hydroxylated α-Al2O3(0001), with 15.3 bridging OH per nm², F atom (in a molecule with no bond to the surface; bonded to C; one of 6 alike) of intact adsorbed hexafluoroacetylacetone (enol), coverage 0.73 per nm²
functional: PBEsol ΔSCF on r²SCAN+rVV10 geometries
remark: not checked against measurements; at best metastable, as a reacted form is lower; less sure, as electrons probably drifted into a level that the hole pulls down
F 1s core-level shift vs. C-bonded F lying 1.34 Å from its non-hydrogen neighbour in gaseous Hhfac: -1.21 eV

SiO2 (amorphous, Si-CH3 coverage 4.1 nm⁻²), F atom (in C5H2F6O2; bonded to C; one of 6 alike) of reacted hexafluoroacetylacetone (enol) (turned into C6H5F6O2 (with CH3 from the slab, on Si)), surface coverage 0.69 nm⁻²
functional: PBEsol ΔSCF on r²SCAN+rVV10 geometries
remark: not checked against measurements; one small patch, and a learned potential made the glass; other products may be lower
F 1s core-level shift vs. C-bonded F lying 1.34 Å from its non-hydrogen neighbour in gaseous Hhfac: -1.42 eV